First-principles data

HSE predicts that the Ti–F complex (TiHf–FO) in polar orthorhombic HfO$_{2}$ (space group Pca2$_{1}$, #29) (remark: shallow levels aren't counted) has a highest stable charge state q$_{max}$ of 2 e and a min. stable charge state of -1 e.

r²SCAN predicts that the (100) surface of BaAu2(SO4)4 (space group C2/m) (ending in 2 O over S2O2) has an O surface-atom displacement along the outward normal, referenced to the slab center of -0.03 Å.

r²SCAN gives TiTaMoGa (space group P4mm) a formation energy from the elements of -0.34 eV atom⁻¹.

HSE predicts that the vacancy–P complex (VCd–PTe) in zinc-blende CdTe (remark: P_Te–v_Cd(+3) can rearrange into a lower defect; the host may rearrange around P_Te–v_Cd(+1); P_Te–v_Cd can rearrange into a lower defect) has a (+3/+1) defect level above the top of the valence band of 0.39 eV and a (+3/+1) defect level below the bottom of the conduction band of 1.12 eV.